{"compound": "tin cadmium selenide SnCd4Se5", "space_group": "I-4", "method": "DFT (PBEsol)", "calculated band-gap energy [eV]": 1.24}